DFT results

Q: What does r2SCAN+rVV10 give for Hf₅Sn₂Se₁₂ [C2/m]?
A: The formation energy from the elements is -1.29 eV atom⁻¹.

Q: What does r²SCAN give for Na₃SbS₄ [Pban]?
A: The formation energy from the elements is -0.80 eV atom⁻¹.

Task: estimate the HSE06+D3 result for KPd3O6 [C2/m].
Answer: formation energy from the elements -0.51 eV atom⁻¹

Task: estimate the r2SCAN+rVV10 result for NiAs-type MnSe.
Answer: formation energy from the elements -0.93 eV atom⁻¹
In the lab, MnSe (α, Fm-3m) shows a formation enthalpy of -174.2 kJ/mol (298.15 K, weighted average of high-temperature measurements, vapour pressure and emf).

Q: What does r²SCAN give for Sr₂NiIrO₆ [P2₁/c]?
A: The formation energy from the elements is -1.93 eV atom⁻¹.

Task: estimate the r²SCAN result for NaCu₄S₄ [P2/c].
Answer: formation energy from the elements -0.43 eV atom⁻¹

Q: What does HSEsol give for defect chalcopyrite CdAl₂Te₄?
A: The formation energy from the elements is -0.57 eV atom⁻¹.

Q: What does r2SCAN+rVV10 give for SrLuAuTe₃ [Cmcm]?
A: The formation energy from the elements is -1.31 eV atom⁻¹.

Task: estimate the r²SCAN result for YAu3 [Pmmn].
Answer: formation energy from the elements -0.76 eV atom⁻¹

Task: estimate the PBEsol result for MgVO₃ [R-3].
Answer: formation energy from the elements -2.56 eV atom⁻¹

Task: estimate the r²SCAN result for CaNiSi₂ [Cmcm].
Answer: formation energy from the elements -0.61 eV atom⁻¹

Q: What does PBE give for W₄AlC₅ [P6₃/mmc]?
A: The formation energy from the elements is -0.04 eV atom⁻¹.

Q: What does r²SCAN give for CaAu₂InAl [P4/nmm]?
A: The formation energy from the elements is -0.60 eV atom⁻¹.

Task: estimate the r²SCAN result for LiCo₆SbN₂ [Fm-3m].
Answer: formation energy from the elements 0.03 eV atom⁻¹

Task: estimate the PBE result for Pr₂RhGe₂ [C2/m].
Answer: formation energy from the elements -0.84 eV atom⁻¹

Q: What does r²SCAN give for Li₄Nb₃O₆F₃ [P-62m] (no spin)?
A: The formation energy from the elements is -2.77 eV atom⁻¹.